{"formula": "the gas-phase dissociation Ge(Me-amd)2⁺ → Ge(Me-amd) + Me-amd⁺ (rearranged)", "case": "Me-amd: N,N'-dimethylacetamidinato", "xc": "ωB97M-V//ωB97X-D3(BJ)", "remark": "not checked against measurements", "dissociation energy (T = 0 K) [eV]": 4.87}
{"formula": "gas-phase reaction SbCl2(NiPr2)⁻ → SbCl2⁻ + NiPr2", "xc": "ωB97M-V//ωB97X-D3(BJ)", "remark": "not checked against measurements; a ground state's spin is unsure", "dissociation energy (T = 0 K) [eV]": 1.91}
{"formula": "the gas-phase dissociation P(NH2)(OtBu)2⁻ (in loosely held pieces) → P(NH2)(OtBu) + OtBu⁻", "xc": "ωB97M-V//ωB97X-D3(BJ)", "remark": "not checked against measurements; the ion is at best metastable", "dissociation energy (T = 0 K) [eV]": 1.89}
{"formula": "gas-phase dissociation CuF(hfac)⁺ → Cu(hfac) + F⁺", "case": "hfac: hexafluoroacetylacetonato", "xc": "ωB97M-V//ωB97X-D3(BJ)", "remark": "not checked against measurements; the double hybrid and the other functionals disagree; a ground state's spin is unsure", "dissociation energy (T = 0 K) [eV]": 10.96}
{"formula": "the gas-phase dissociation SiCl3(NMe2)⁺ → SiCl3 + NMe2⁺ (rearranged)", "xc": "ωB97M-V//ωB97X-D3(BJ)", "remark": "not checked against measurements", "dissociation energy (T = 0 K) [eV]": 1.41}
{"formula": "gas-phase dissociation La(NMe2)3⁺ → La(NMe2)2⁺ + NMe2", "xc": "ωB97M-V//ωB97X-D3(BJ)", "remark": "not checked against measurements", "dissociation energy (T = 0 K) [eV]": 1.48}
{"formula": "the gas-phase dissociation Sb(SiMe3)Cl2⁻ → SbCl2⁻ + SiMe3", "xc": "ωB97M-V//ωB97X-D3(BJ)", "remark": "not checked against measurements; a ground state's spin is unsure", "dissociation energy (T = 0 K) [eV]": 2.50}
{"formula": "gas-phase dissociation V(NtBu)Br3⁺ → VBr3⁺ + NtBu", "xc": "ωB97M-V//ωB97X-D3(BJ)", "remark": "not checked against measurements; the double hybrid and the other functionals disagree", "dissociation energy (T = 0 K) [eV]": 3.20}